Simulation summary

bare monoclinic HfO2(-111), N atom (in C4H13N2Si; bonded to 2 C and Si, and to Hf of the surface; one of 2 alike) of the adsorbed product of the step SiH(NMe2)3 → SiH(NMe2)2* + NMe2*, coverage 0.76 per nm²
functional: PBEsol ΔSCF on r2SCAN+rVV10 geometries
remark: not checked against measurements; the product may have lower forms
N 1s binding energy shift with respect to N bound to 2 C and one Si in gaseous tris(dimethylamino)silane: 1.14 eV

Ru(0001) with 1 ML of H in fcc sites, N atom (in C10H31N5Ta, which has no bond to the surface; bonded to H, 2 C and Ta) of reacted Ta(NMe2)5 (turned into C10H31N5Ta (with H from the slab, with no bond to the surface)), adsorbate coverage of 0.99 per nm²
functional: RPBE ΔSCF on r2SCAN+rVV10 geometries
remark: not checked against measurements; other products may be lower; the hole is probably overscreened in this small cell; a charge-transfer final state, so the main line may lie higher
core-level N 1s binding-energy shift (relative to N bonded to 2 C and Ta in gaseous Ta(NMe2)5, a mean over 5 such atoms, after adding the adsorbate-free surface's work function): 2.79 eV

In2O3(111) (bixbyite, hydroxylated, bridging OH: 3.4 nm⁻²), N atom (in C4H13N2OSn; bonded to 2 C and Sn; accepting an H bond from O) of the adsorbed product of the step O-Sn(NMe2)3* + H2O → O-Sn(NMe2)2(OH)* + HNMe2 (earlier: Sn(NMe2)4 binds at O-H and loses NMe2 as HNMe2), adsorbate coverage of 0.56 per nm²
functional: HSE06 ΔSCF on r2SCAN+rVV10 geometries
remark: not checked against measurements; the product may have lower forms
XPS chemical shift of N 1s relative to nitrogen bonded to 2 C and Sn in gaseous tetrakis(dimethylamino)tin: -0.69 eV

Si(100)-(2×1), with one OH and one H on each dimer, and every OH on the same side of the row, N atom (in C11H24N3Zr; bonded to 2 C and Zr; accepting an H bond from O; one of 2 alike) of reacted ZrCp(NMe2)3 (turned into C11H24N3Zr (with H from the slab, on O)), coverage 0.85 per nm²
functional: r2SCAN ΔSCF on r2SCAN+rVV10 geometries
remark: not checked against measurements; the surface is metastable, as it has a lower form; other products may be lower
ΔBE N 1s vs. isolated ZrCp(NMe2)3 molecule (N bonded to 2 C and Zr, 3-atom average): -0.70 eV
initial-state part of the N 1s shift (relative to N bonded to 2 C and Zr in gaseous ZrCp(NMe2)3, a mean over 3 such atoms): 0.50 eV
final-state (screening) part of the N 1s shift (relative to N bonded to 2 C and Zr in gaseous ZrCp(NMe2)3, a mean over 3 such atoms): -1.20 eV

adsorbate-free Mo (110) facet, N atom (in C10H24N3W; bonded to 2 C and W) of reacted W(NtBu)2(NMe2)2 (split into C10H24N3W (on Mo) and C2H6N (on Mo)), adsorbate coverage of 0.65 per nm²
functional: PBEsol ΔSCF on r2SCAN+rVV10 geometries
remark: not checked against measurements; other products may be lower
core-level N 1s binding-energy shift (relative to N bonded to 2 C and W in gaseous W(NtBu)2(NMe2)2, after adding the adsorbate-free surface's work function): -0.13 eV

hydroxyl-covered anatase TiO2(001) with a terminal OH density of 4.7 × 10¹⁴ cm⁻², N atom (bonded to 2 C and Si, and to Ti of the surface) of intact adsorbed SiMe2(NMe2)2, adsorbate coverage of 0.78 per nm²
functional: HSE06 ΔSCF on r2SCAN+rVV10 geometries
remark: not checked against measurements; the real surface's full reconstruction is left out; at best metastable, as a reacted form is lower
N 1s BE shift referenced to N attached to 2 C and one Si in BDMADMS vapor: 0.46 eV

amorphous Si3N4 with 4.3 F and 4.3 NH per nm², N atom (bonded to H and 2 C, and to Si of the surface; donating an H bond to N) of intact adsorbed HNMe2, coverage 0.86 per nm²
functional: HSE06 ΔSCF on r2SCAN+rVV10 geometries
remark: not checked against measurements; one small patch, and a learned potential made the glass; the surface is metastable, as it has a lower form
shift in N 1s binding energy relative to N bonded to H and 2 C in HNMe2 gas: 0.84 eV

adsorbate-free Ir (111) facet, N atom (bonded to C and Ta, and to Ir of the surface) of intact adsorbed Ta(NtBu)(NEt2)3, adsorbate coverage of 0.63 per nm²
functional: RPBE ΔSCF on r2SCAN+rVV10 geometries
remark: not checked against measurements
core-level N 1s binding-energy shift (relative to N bonded to C and Ta in gaseous Ta(NtBu)(NEt2)3, after adding the adsorbate-free surface's work function): 0.79 eV